Calculated properties

When orthorhombic GaCo3Ti3 (Cmcm) is calculated with linear response in r2SCAN, the λe-ph is 0.46.